formula  symmetry  system  functional  remark  result
RuTa2N3  P-62m  -  PBEsol  -  density of states within about 0.2 eV of the Fermi level 0.467 states/eV per atom; shear modulus (Hill average) 97.80 GPa; Young's modulus (Hill average) 267.4 GPa; elastic constant C11 444.6 GPa; elastic constant C12 335.4 GPa; elastic constant C13 178.6 GPa
L12 Fe3Ga  Pm-3m  (311) surface, 6.5 Å film  HSE06  -  density of states within about 0.2 eV of the Fermi level 0.306 states/eV per atom; spin polarisation near the Fermi level -16.74 %; largest spin moment on one atom 3.217 μB
Cu3Ni3Ti2  R32  -  HISS  -  density of states within about 0.2 eV of the Fermi level 0.308 states/eV per atom
ZrAuInTe3  -  film, in (010) orientation,, approximately 8 Å thick, indexed in the ordered unit cell, with Hg on the outermost In sites  MS1  -  density of states within about 0.2 eV of the Fermi level 0.580 states/eV per atom
AuSn  P4/mmm  (110) surface, 19.5 Å film  WC  -  density of states within about 0.2 eV of the Fermi level 0.412 states/eV per atom
AuRh4Ti3  R-3m  -  HSE06  -  density of states within about 0.2 eV of the Fermi level 0.403 states/eV per atom
Ti2In5  -  (100) film, about 10 Å thick  TASK  doubtful: the cells may be in different spin or electronic states, so their differences needn't come from the stated change  density of states within about 0.2 eV of the Fermi level 0.715 states/eV per atom
hcp Ca(0001)  -  19.2 Å slab  r2SCAN+D4  -  density of states within about 0.2 eV of the Fermi level 1.302 states/eV per atom
V2CS(11-20)  R-3m  7.6 Å slab  HSE06  -  density of states within about 0.2 eV of the Fermi level 0.504 states/eV per atom
Au2Ti2C  R-3m  -  r2SCAN  -  density of states within about 0.2 eV of the Fermi level 0.420 states/eV per atom
CoY3Te(010)  P2_1/m  9.7 Å slab  vdW-DF-cx  -  density of states within about 0.2 eV of the Fermi level 0.891 states/eV per atom
Bi2La3S(11-20)  P-3m1  8.9 Å slab  HSE06  -  density of states within about 0.2 eV of the Fermi level 0.310 states/eV per atom
GaPtSi  P4/nmm  -  PBEsol  -  density of states within about 0.2 eV of the Fermi level 0.336 states/eV per atom
CoWZrSi2(100)  I-4m2  5.6 Å slab  BLYP  -  density of states within about 0.2 eV of the Fermi level 0.898 states/eV per atom; spin polarisation near the Fermi level 1.23 %; largest spin moment on one atom 0.356 μB
RhRuCaC2(100)  I-4m2  7.4 Å slab  SOGGA  -  density of states within about 0.2 eV of the Fermi level 0.339 states/eV per atom
Cu3YMg3  -  film, in (0001) orientation,, approximately 9 Å thick, indexed in the ordered unit cell, with Li on the outermost Mg sites  PBEsol  -  density of states within about 0.2 eV of the Fermi level 0.574 states/eV per atom